{"formula": "Al₂PSb", "sg": "R3m, no. 160", "xc": "revTPSS", "lowest optical phonon at the zone centre (negative if imaginary) [cm⁻¹]": 69.06}
{"formula": "ZnAl", "sg": "R3̄m, no. 166", "xc": "PBE+D3", "remark": "doubtful: the result may have an error that comes from the set-up or the analysis", "lowest optical phonon at the zone centre (negative if imaginary) [cm⁻¹]": 173.1}
{"formula": "Sn₃P₄", "sg": "P6₃/m, no. 176", "xc": "PET-OMAD-S (machine-learned potential)", "lowest optical phonon at the zone centre (negative if imaginary) [cm⁻¹]": -107.0}
{"formula": "Mg2Zn2TeSe3", "sg": "R3m", "xc": "PET-OMat-S (machine-learned potential)", "lowest optical phonon at the zone centre (negative if imaginary) [cm⁻¹]": 34.44}
{"formula": "CoAgZn₂", "sg": "P4/mmm, no. 123", "case": "(001) biaxial strain, ε = +1%", "xc": "PET-MAD-S 1.6 (machine-learned potential)", "lowest optical phonon at the zone centre (negative if imaginary) [cm⁻¹]": 96.26}
{"formula": "vacancy-ordered double perovskite Cs₂SnCl₆", "sg": "Fm3̄m, no. 225", "xc": "DFT (PBE)", "lowest optical phonon at the zone centre (negative if imaginary) [cm⁻¹]": 40.95, "mean electronic relative permittivity": 2.703, "long-wavelength refractive index (mean over directions)": 1.644, "birefringence (extraordinary less ordinary index)": 0.000, "measured": "refractive index 1.672 (cubic, at 589 nm)"}
{"formula": "Ge₃Si", "sg": "R3m, no. 160", "case": "(101̄0) biaxial strain, ε = -2%", "xc": "DFT (PBE)", "lowest optical phonon at the zone centre (negative if imaginary) [cm⁻¹]": 62.11}
{"formula": "marcasite-type RuAs2", "sg": "Pnnm", "case": "-1.5% uniaxial strain along [010]", "xc": "DFT (PBEsol)", "lowest optical phonon at the zone centre (negative if imaginary) [cm⁻¹]": 128.0}